First-principles data

At the DFT-r2SCAN level, Sr2BN2F in Pnma shows a lattice dilation term of the bandgap temperature coefficient at 300 K of -0.13 meV/K, a lattice expansion contribution to the zero-point renormalization of the band gap of -28 meV and a ΔEg(300 K) from thermal expansion (incl. zero-point) of -50 meV.
At the DFT-r2SCAN level, magnesium silicide in Fm-3m shows a lattice dilation term of the bandgap temperature coefficient at 300 K of 0.05 meV/K, a lattice expansion contribution to the zero-point renormalization of the band gap of 9 meV and a ΔEg(300 K) from thermal expansion (incl. zero-point) of 19 meV.